DFT results

[transition-state theory on rev-vdW-DF2//r²SCAN+rVV10 (no better than guessing on published processes)] pair of bare Cu(111) and, as its reference, amorphous HfO2 with 6.7 OH/nm², initial uptake of MoO2Cl2 after the inhibitor 3-hexyne (100 Pa; a layer with a one-molecule gap in each cell wherever it stays), precursor partial pressure 10 Pa (remark: this method missed its lab check on sticking probabilities; first steps on ideal surfaces, not a film's selectivity; one patch of a glass that a learned potential made; the limits are for a further step that takes 1 s or no time; this approach missed its lab check on selectivity; uptake on Cu(111) is rough): lower bound on log10(r_uptake on Cu(111) / r_uptake on HfO2) at 250 °C = -3.0, lower bound on log10(r_uptake on Cu(111) / r_uptake on HfO2) at 400 °C = -8.4, lower bound on log10(r_uptake on Cu(111) / r_uptake on HfO2) at 550 °C = -9.5, upper estimate of log10 of the uptake rate on Cu(111) relative to HfO2 at 250 °C = 0.0, upper estimate of log10 of the uptake rate on Cu(111) relative to HfO2 at 400 °C = -0.1, upper estimate of log10 of the uptake rate on Cu(111) relative to HfO2 at 550 °C = -0.1